First-principles data

With WC, we obtain for the molybdenum titanium telluride MoTiTe<sub>4</sub> (P4/mmm, No. 123) (+1.5% (001) biaxial strain, out-of-plane dimension fixed) an electronic DOS in a window of about ±0.2 eV centered on the Fermi energy of 1.075 states/eV per atom, a degree of spin polarisation around E<sub>F</sub> of 11.61 % and a maximum atom-resolved spin moment of 1.417 Bohr magnetons.

With WC, we obtain for the lanthanum lutetium fluoride LaLuF<sub>6</sub> (P2/m, No. 10) a calculated E<sub>g</sub>^dir of 6.547 eV.

With PET-MAD-S 1.6 (machine-learned potential), we obtain for ordered GaTe<sub>0.25</sub>Se<sub>0.5</sub>S<sub>0.25</sub> (P3m1, No. 156) (P3m1 configuration, 12% heteroatomic pairs) (remark: doubtful: it includes the strain energy of another functional's geometry) an E<sub>rel</sub> (reference: P3m1 ordering, 25% unlike pairs) of -0.554 meV per atom.

Calculations on the lithium nickel tin oxide Li<sub>3</sub>Ni<sub>4</sub>SnO<sub>8</sub> (P-1, No. 2) with PBE+U yield a net spin moment of 0.06 μB per atom.